Within r2SCAN with HSE06 band edges, a N$_\text{i}$ center in K$_3$N$_{11}$P$_6$ (P4$_1$32, no. 213) (in equilibrium with the phases into which the crystal would decompose) is found to have a defect formation energy at the valence band maximum (q = +3) of 3.00 eV, a defect formation energy at the valence band maximum (q = +2) of 2.18 eV, a defect formation energy at the valence band maximum (q = +1) of 2.63 eV, a defect formation energy at the valence band maximum (q = 0) of 4.65 eV and a defect formation energy at the valence band maximum (q = -3) of 12.30 eV.